First-principles data

r2SCAN on HSE06 geometries predicts that Na on Zn's site next to a vacancy of O in wurtzite ZnO (P63mc) (charge 0, spin 1/2, about Cs symmetry, nucleus: Zn with 3 O at 1.93 to 1.94 Å, with the most spin, mean of 2 alike) (remark: this charge is never the stable one) has a zinc-67 nuclear quadrupole coupling constant (NQCC) of 39.5 MHz and a Voronoi spin population of the atom of 0.179 electrons.